DFT results

Compound  Case  Functional  Remark  Result
amorphous Ta3N5  reaction Ta-N + CH3OH → Ta-OCH3 + H-N of one molecule with one Ta-N bond, at one 2.04 Å bond picked as typical, with the attacked Ta bonded to 6 N, and the leaving N to 4 Ta at angles of 99°, 112° and 127° to the bond  PBE0-D3(BJ) on r2SCAN+rVV10 geometries  the same calculation in r2SCAN+rVV10 missed its lab check on reaction energies; a learned potential made the glass; other bonds change too; the search is unsure in glasses with a metal; the molecule splits at another bond first; the attacked bond doesn't fully break  energy of the product minus that of the free molecule plus the empty glass 0.93 eV
clean GaN(10-10), strained by −1.5% in its plane  reaction NH3(g) → NH2* + H* (dissociative adsorption; NH2 goes to the Ga atom and H to the N atom) at two bonded surface atoms (bare Ga and bare N), 1.28 nm² cell  rev-vdW-DF2//r2SCAN+rVV10  not checked against measurements; a state may be no true minimum  E_rxn (product vs. separated reactants) -1.78 eV
decomposition of surface-bound Al(CH3)2Cl to surface-bound Al(CH3)Cl and CH3 on aluminum-terminated Ni2Al3(10-11)  -  rev-vdW-DF2  this method puts whole depositions too far uphill  surface reaction energy ΔE, each adsorbate in its own cell -0.25 eV
β-Si3N4(0001) slab covered with 6.0 Cl/nm² and 6.0 NH/nm²  etch step (*N)2(*NH)SiCl + HF(g) + H2O(g) → (*N)2SiClF + *NH2 + H2O(g) (HF breaking the Si-N back bond (to *NH), with H2O as the proton's relay), 1.50 nm² supercell  HSE06-D3(BJ)//r2SCAN+rVV10  not checked against measurements; the path runs on past a lower adduct  overall reaction energy (isolated reactants to isolated products) 1.44 eV; final-state energy relative to the separated reactants (products still adsorbed) 1.22 eV; desorption energy of the gas-phase product 0.21 eV
hydroxylated α-Al2O3(0001) surface with 15.3 nm⁻² of bridging OH  reaction O-H* + (O)2Ta(NtBu)(NEt2)* → (O)3Ta(NtBu)* + HNEt2 (later ligand exchange; following O-H* + Ta(NtBu)(NEt2)3 → O-Ta(NtBu)(NEt2)2* + HNEt2 and then O-H* + O-Ta(NtBu)(NEt2)2* → (O)2Ta(NtBu)(NEt2)* + HNEt2; the grafted Ta is bonded to two O and one OH of the surface), 1.37 nm² surface cell  r2SCAN+rVV10  not checked against measurements  reaction energy to the separated products 0.61 eV; reaction energy excluding product desorption -0.45 eV; gaseous product desorption energy 1.07 eV
Ni(tmeda)Cl2(ads) + Al(C2H5)2(ads) → Ni(tmeda)Cl(ads) + Al(C2H5)2Cl(ads) on NiAl(100) with Al termination  tmeda: tetramethylethylenediamine  r2SCAN+rVV10//rev-vdW-DF2  this method puts whole depositions too far uphill  surface reaction energy ΔE, each adsorbate in its own cell 0.00 eV
elementary step HCOOH* → HCOO* + H* on C2H5-covered Ru(10-15) with 5.9 preadsorbed C2H5 per nm²  1.35 nm² surface supercell  RPBE//rev-vdW-DF2  not checked against measurements; the layer rearranges into a higher form than its reference, and a lower one may exist; the layer rearranges into a lower form than its reference; the layer has a lower arrangement that the search missed; the search may have missed a lower arrangement of the layer  surface reaction energy ΔE, each adsorbate in its own cell -0.82 eV
reaction N2* → 2 N* on Al/Cu-terminated θ-CuAl2(101)  -  rev-vdW-DF2  not checked against measurements; the surface itself rearranges  surface reaction energy ΔE, each adsorbate in its own cell -2.48 eV
the reaction CH3CH(C)NCHCNC(CH)CH2* → CH3CH(C)NCHCNCCH2* + CH* on Ni(111)  -  rev-vdW-DF2  not checked against measurements  surface reaction energy ΔE, each adsorbate in its own cell 0.21 eV
the reaction Si3H8* → SiH3SiH2* + SiH3* on Si-terminated CoSi2(111) precovered with 1.8 PF3 per nm²  1.12 nm² cell  r2SCAN+rVV10//rev-vdW-DF2  not checked against measurements; an adsorbed state may be short-lived  surface reaction energy ΔE, each adsorbate in its own cell -1.70 eV
bare (010) surface of β-Ga2O3  etch step *OH + *OH → *O + H2O(g) (H2O forming from OH and a neighbouring OH; once the site has reacted with 2 HF), 1.37 nm² supercell  HSE06-D3(BJ)//r2SCAN+rVV10  not checked against measurements; other bonds change too; the initial surface may have a lower form; the surface is metastable, as it has a lower form  reaction energy (to the separated products, at the best site found) 2.48 eV
SiI3* → SiI2* + I* on the Mo/Si-terminated (110) surface of tetragonal MoSi2  -  RPBE//rev-vdW-DF2  not checked against measurements  surface reaction energy ΔE, each adsorbate in its own cell -0.07 eV
Al(acac)(CH3) → Al(CH3) + acac, all adsorbed on Mo(111)  acac: acetylacetonate  rev-vdW-DF2  this method puts whole depositions too far uphill  surface reaction energy ΔE, each adsorbate in its own cell 0.24 eV
reaction ZrCl* + H* → Zr* + HCl* on Al-terminated D023-ZrAl3(110)  -  optB88-vdW//rev-vdW-DF2  this method puts whole depositions too far uphill  surface reaction energy ΔE, each adsorbate in its own cell 2.67 eV
SiH3CH3(ad) → SiH2CH3(ad) + H(ad) on Ni/Si-terminated NiSi(111) precovered with CO at 8.6 × 10¹⁴ cm⁻²  1.16 nm² surface supercell  RPBE//rev-vdW-DF2  not checked against measurements; the surface itself rearranges; the layer rearranges into a higher form than its reference, and a lower one may exist  surface reaction energy ΔE, each adsorbate in its own cell -0.02 eV
the reaction Al(CH3)ClI* → AlClI* + CH3* on Al/Cu-terminated η2-CuAl(001) (axes b < c < a)  -  r2SCAN+rVV10//rev-vdW-DF2  this method puts whole depositions too far uphill  surface reaction energy ΔE, each adsorbate in its own cell 0.31 eV
SnO2(110) (rutile, P4_2/mnm, clean surface)  etch step *OH + *OH → *O + H2O(g) (H2O forming from OH and a neighbouring OH; once the site has reacted with 2 HF), 1.29 nm² supercell  r2SCAN+rVV10  not checked against measurements; other bonds change too; sensitive to the slab's thickness; the initial surface may have a lower form  reaction energy (to the separated products, at the best site found) 2.29 eV
HCOOH* → HCO* + OH* on Pt(111)  -  optB88-vdW//rev-vdW-DF2  not checked against measurements  surface reaction energy ΔE, each adsorbate in its own cell 0.67 eV
otherwise H-covered 4H-SiC(0001)  reaction SiH3CH3(g) → SiH2CH3* + H* (dissociative adsorption) at two neighbouring top atoms (bare Si and bare Si), 0.98 nm² cell  HSE06-D3(BJ)//r2SCAN+rVV10  not checked against measurements; its electronic state is in doubt  E_rxn (product vs. separated reactants) -3.33 eV
a-C:H with a hydrogen content of 36 at.% (simulation cell C96H54)  reaction C=C + NH3 → C(NH2)-CH of one molecule with one C=C bond, averaged over 3 representative bonds  rev-vdW-DF2 on r2SCAN+rVV10 geometries  the same calculation in r2SCAN+rVV10 missed its lab check on reaction energies; the glass is a bond-switching model  energy of the product minus that of the free molecule plus the empty glass 1.19 eV
reaction Si3H8* + I* -> SiH3SiH2SiH2* + HI* on silicon-terminated Mo3Si(110) precovered with 5.9 I/nm²  1.35 nm² surface supercell  optB88-vdW//rev-vdW-DF2  not checked against measurements; it may split as it lands  surface reaction energy ΔE, each adsorbate in its own cell 0.46 eV
dissociative step O2* → 2 O* on the Ir(111) slab precovered to 2.5 Me-amd nm⁻²  1.61 nm² cell, Me-amd: N,N'-dimethylacetamidinate  RPBE//rev-vdW-DF2  not checked against measurements; an adsorbed state may be short-lived  surface reaction energy ΔE, each adsorbate in its own cell -1.74 eV
H-terminated Si0.5Ge0.5(100)-(2×1) surface with one H per dimer atom  etch step F2(g) → 2 F (together on its neighbour Si), with the surface's Ge-Si and Si-H parted, and Ge-H formed (the first reaction of F2 near the Ge-Si dimer bond of (*Si)2(*SiH)GeH), initial bond lengths at one Ge site: Ge–H 1.54 Å, Ge–Si 2.40, 2.41, 2.44 Å, cell area 1.22 nm²  ωB97M-V//r2SCAN+rVV10  not checked against measurements; one random arrangement of the alloy; other bonds change too  product energy with respect to the separated reactants -7.58 eV
amorphous-phase Al2SiO5  reaction Si-O + HCl → Si-Cl + H-O of one molecule with one Si-O bond, averaged over 3 representative bonds  PBE0-D3(BJ) on r2SCAN+rVV10 geometries  the same calculation in r2SCAN+rVV10 missed its lab check on reaction energies; a learned potential made the glass; the search is unsure in glasses with a metal; many such bonds gave no path; at some sites it includes a lasting rearrangement of the glass  energy of the product minus that of the free molecule plus the empty glass 1.53 eV
reaction Ti(CH3)2Cp2* → Ti(CH3)2(Cp)* + (Cp)* on Si-terminated C49-TiSi2(021) (axes a < c < b)  -  RPBE//rev-vdW-DF2  this method puts whole depositions too far uphill  surface reaction energy ΔE, each adsorbate in its own cell 0.50 eV
hydroxylated m-HfO2(-111) (2.3 terminal OH, 2.3 bridging OH and 2.3 H2O nm⁻²)  reaction O-H* + SiCl4 → O-SiCl3* + HCl (first ligand exchange), 1.31 nm² surface cell  rev-vdW-DF2//r2SCAN+rVV10  not checked against measurements; other bonds change too  overall reaction energy ΔE (isolated reactants → isolated products) -0.17 eV
H/Si(110) at a coverage of one H on every top-layer Si atom  etch step (*Si)(*SiH)SiBr2 + Br2(g) → (*Si)SiBr3 + *SiHBr (Br2 breaking the Si-Si chain bond; once the site has reacted with 1 HBr), 1.25 nm² supercell  RPBE//r2SCAN+rVV10  not checked against measurements; a ligand bridges two atoms, which the equation doesn't show  energy of reaction (infinitely separated reactants to product) 0.86 eV
Re(0001) with 3.8 Br per nm² on its terrace  etch step *ReBr3 + *Br → ReBr4(g) (the Re is an adatom, and takes Br from the terrace), 1.05 nm² cell  r2SCAN+rVV10  not checked against measurements; other bonds change too; the open-shell product is less sure  reaction energy including product desorption 6.06 eV; E_des of the gaseous product 5.96 eV
HF* → F* + H* on tetragonal WSi2(112), Si termination, F precoverage 12.1 nm⁻²  1.24 nm² surface supercell  optB88-vdW//rev-vdW-DF2  not checked against measurements; the surface itself rearranges; an adsorbed state may be short-lived; the layer has a lower arrangement that the search missed; the search may have missed a lower arrangement of the layer; may include a further rebuilding of the surface  surface reaction energy ΔE, each adsorbate in its own cell -1.04 eV
reaction HfCp2(NH)* → HfCp2* + NH* on Hf/N-terminated HfN(100)  -  optB88-vdW//rev-vdW-DF2  this method puts whole depositions too far uphill; an adsorbate's ring lies on the surface, and has nearly left its metal  surface reaction energy ΔE, each adsorbate in its own cell 1.56 eV
amorphous-phase Zr2Al2O7  reaction Al-O + H2 → Al-H + H-O of one molecule with one Al-O bond, search over bonds of this kind, lowest result  r2SCAN+rVV10  this method missed its lab check on reaction energies; a learned potential made the glass; the search is unsure in glasses with a metal  energy of the product minus that of the free molecule plus the empty glass 0.77 eV
SiClCH3* decomposition to CH3* and SiCl* over the Si-terminated (210) facet of HfSi (lattice parameters ordered b < c < a)  -  rev-vdW-DF2  not checked against measurements  surface reaction energy ΔE, each adsorbate in its own cell 0.76 eV